Simulation summary

crystal, symmetry, system, functional, density of electronic states g(E) within roughly 0.4 eV on either side of the Fermi level [states/eV per atom]
AlC2GaTa4, P-6m2, "point defect N(C), 1 in 8", HSE, 0.288